* MgLa2FeO6 in C2/m, at 2 GPa: r2SCAN unit-cell edge length a 9.382 Å, unit-cell edge length b 5.410 Å, c-axis length 5.487 Å, D_calc 6.638 g/cm³, average nearest-neighbor distance 1.997 Å, volumetric change -1.108 %
* CdCo7O8 in P3m1, trigonal: r2SCAN (remark: not the ground state) D_calc 5.538 g/cm³, average nearest-neighbor distance 1.973 Å, unit-cell edge length a 3.271 Å, c-axis length 21.13 Å, average distance from the Co site to its 4 nearest neighbors 1.974 Å